| Compound | Symmetry | Case | Method | Remark | Hole effective mass (harmonic mean over directions) [m_0] |
|---|---|---|---|---|---|
| rhombohedral Pb2LaTaO6 | R-3 | - | DFT-PBEsol | doubtful | 0.721 |
| monoclinic Ba2SOCl2 | C2 | - | r2SCAN+D3(BJ) | doubtful | 2.863 |
| monoclinic Pb6SSe2Te3 | C2/m | - | DFT-PBEsol | doubtful | 0.105 |
| C22H12S4 | P-1 | at 2 GPa | MS0 | - | 3.129 |